Computed values

| compound | space group | system | method | remark | formation energy [eV] |
|---|---|---|---|---|---|
| Ga4TeSe3 | P3m1 | neutral gallium-on-selenium antisite (site 2 of 3), 32-atom host supercell, chemical potentials taken from the elemental phases | PBE+D3(BJ) | - | 2.71 |
| scandium gallium nitride ScGaN2 | R-3m | neutral scandium-on-gallium antisite, 28-atom host supercell, chemical potentials taken from the elemental phases | PET-OMat-S (machine-learned potential) | - | -3.71 |
| K4Na4AsPCl2 | Pm | neutral sodium vacancy (next to 3 Cl and 1 P), 24-atom host supercell, chemical potentials taken from the elemental phases | PBEsol | - | 0.47 |
| silver indium telluride AgInTe2 | I-42d | neutral tellurium vacancy, 32-atom host supercell, chemical potentials taken from the elemental phases | r2SCAN+D4 | doubtful: it includes the strain energy of another functional's geometry | 2.11 |
| titanium chromium carbide TiCrC2 | R-3m | neutral chromium vacancy, 28-atom host supercell, chemical potentials taken from the elemental phases | MACE-MPA-0 (machine-learned potential) | - | 4.56 |
| sodium indium selenide NaInSe2 | R-3m | neutral hydrogen in an interstitial position, 28-atom host supercell, chemical potentials taken from the elemental phases | PBEsol | - | 1.14 |
| Ga6PAs3Sb2 | P3m1 | neutral As vacancy (site 1 of 3), 36-atom cell, from the pure elements | PET-OMat-S (machine-learned potential) | - | 2.28 |
| Sn5C4Ge | Cm | neutral tin vacancy (site 5 of 5), 30-atom host supercell, chemical potentials taken from the elemental phases | r2SCAN | doubtful: it includes the strain energy of another functional's geometry | 4.98 |